Formula; Symmetry; System; Theory; Remark; Surface energy σ [J/m2]
Ba2VO4 (001); I4/mmm, tetragonal; 13.3 Å film; SevenNet-l3i5 (machine-learned potential); -; 0.23
Zr4Co (010); Ibam, orthorhombic; 12.6 Å film; GAM; doubtful: it includes the strain energy of another functional's geometry; 2.05
La6In2Sb (10-10); P-62m, hexagonal; 7.5 Å film; DFT-LDA; doubtful: it includes the strain energy of another functional's geometry; 0.99
Sc3RhCo2Ge3; Amm2; (010) surface, 22.1 Å film; HISS; doubtful: it includes the strain energy of another functional's geometry; 2.26